Calculated properties

| formula | space group | case | method | absorption coefficient at 589 nm [per μm] | limiting solar efficiency of a film 500 nm thick [%] | electronic permittivity by independent particles | Abbe number |
|---|---|---|---|---|---|---|---|
| As6CoO24Zr4 | R-3, no. 148 | gap: HSE06, wavelength: 589, thickness: 500 | r2SCAN+U with independent particles and HSE06's gap | 0.00 | 0.0 | 2.99 | 44.7 |